| Crystal | Symmetry | Functional | Formation energy per atom [eV per atom] |
|---|---|---|---|
| Cu2 O5 Sr2 | P2/m | DFT-PBEsol | -1.60 |
| Fe1 K1 O1 Se1 | Ima2 | DFT-r2SCAN | -1.37 |
| Rb2Ba(O2)2 | I-42d | DFT-r2SCAN | -1.53 |
| Au1 La1 O1 | R$\bar{3}$m | DFT-PBE | -2.15 |